MgSc2Pt2 in P4/mbm, #127 by PET-OMAD-S (machine-learned potential) => lowest q = 0 optical phonon frequency ν_opt (minus sign if imaginary) 53.61 cm^-1
SrBi2HfS4O2 in P1, #1 by AM05 (remark: doubtful: it includes the strain energy of another functional's geometry) => enthalpy of mixing ΔH_mix from the R3 end members SrBi2HfO6 and SrBi2HfS6 -1.452 meV/atom
RbGaSbH in P3m1, #156, (11-20) slab, 10.9 Å thick layer by r2SCAN+D4 (remark: doubtful: it includes the strain energy of another functional's geometry) => surface energy γ 0.4 J m⁻²
Mg2SnGe2O8 in C2/m, #12 by PBEsol => average electron effective mass 0.31 m0
FeCoNi2 in P-3m1, #164, (10-10) slab, 6.4 Å thick layer by HSE06 => magnetization M 1.6 Bohr magnetons per atom
MgY2ScC in P4/mmm, #123 by HISS => DOS within ~0.4 eV of EF 0.579 states/eV per atom
Mg2LaPt2 in Fmmm, #69 by r²SCAN => DOS within ~0.4 eV of EF 0.464 states/eV per atom
HfPd2In in P4/mmm, #123, (110) slab, 7.1 Å thick layer by r2SCAN+SOC => computed energy gap 0.0 eV; vs measured: bulk HfPd2In (Heusler, Fm-3m): band gap = 0 eV (a metal, no gap)
Hf4SiP in P4/mcc, #124, (101) slab, 4.0 Å thick layer by r2SCAN+SOC (remark: doubtful: it includes the strain energy of another functional's geometry) => surface energy γ 2.1 J m⁻²
Ag2Cu3In in P3m1, #156, Zn substituting for Ag (site 3 of 4), 1 out of 16 by vdW-DF2 => DOS within ~0.4 eV of EF 0.307 states/eV per atom
hexagonal YGaO3 in P63cm, #185, Sr substituting for Y (site 1 of 2), 1 out of 6 by r²SCAN => total spin magnetic moment of the cell 1 μ_B, max. atomic spin moment ms 0.249 μ_B
TiPd14Sn in P4/mmm, #123, neutral Pd vacancy (site 2 of 5), 32-site supercell by HSE06 => DOS within ~0.4 eV of EF 0.674 states/eV per atom
Fe2Co3 in R-3m, (0001) surface, 10.1 Å film by optPBE-vdW (remark: not the ground state) => magnetization M 1.9 Bohr magnetons per atom
AgCd2GaS2Se2 in Pm, #6, Al substituting for Ga, 1 out of 4 by r2SCAN+SOC (remark: doubtful: it includes the strain energy of another functional's geometry) => energy of substitution -0.9 eV
YZr2Pt9 in P4/mmm by r²SCAN => DOS within ~0.4 eV of EF 0.344 states/eV per atom
CsHg2InTe4 in I222, neutral Cs vacancy, 32-atom cell by LDA => total spin magnetic moment of the cell 0.969 μ_B, max. atomic spin moment ms 0.104 μ_B
L12 Ni3Fe in Pm-3m, #221, Pd substituting for Fe, 1 out of 8 by OFR2 (remark: doubtful: it includes the strain energy of another functional's geometry) => energy of substitution 0.6 eV
Y5Ru4Ga in P4/mmm, #123 by GAM (remark: doubtful) => DOS within ~0.2 eV of EF 0.763 states/eV per atom
AgAlSTe in Cc by PBEsol => computed energy gap 1.3 eV
ScZrTi2P2 in I4mm, #107, (100) slab, 3.7 Å thick layer by HSE06 (remark: doubtful: it includes the strain energy of another functional's geometry) => surface energy γ 2.1 J m⁻²
L12 TiAl3 in Pm-3m, Ge substituting for Al, 1 in 24 by LDA (remark: doubtful: it includes the strain energy of another functional's geometry) => energy of substitution 0.5 eV
Bi2Sb4Se9 in P-1 by r2SCAN+D3(BJ) => average electron effective mass 0.14 m0
ScNaNb2O7 in C2 by PBEsol (remark: doubtful) => hole effective mass (harmonic mean over directions) 3.104 m0
RuFeP4 in P2/m, #10 by r²SCAN (remark: doubtful) => hole effective mass (harmonic mean over directions) 0.624 m0